[DFT (r2SCAN)] Ca4RuO6 (No. 167): hole effective mass in the ab plane = 3.5 mₑ, hole effective mass along the c axis = 1.2 mₑ
[DFT (r2SCAN)] ZrTi2Ge (No. 63): G-modulus = 72.7 GPa, Young's modulus = 183 GPa, Poisson's ratio = 0.26, crystallographic density D_x = 5.97 g/cm³, bulk modulus under hydrostatic loading = 126 GPa, universal anisotropy factor A_U = 0.92
[DFT (r2SCAN)] ScMg3Zn8 (P3m1): reflection dip wavelength λ_dip = 620 nm, R_min at the reflectivity dip = 66 %
[DFT (r2SCAN)] SrScNi10 (No. 47): formation energy per atom = -0.1 eV/atom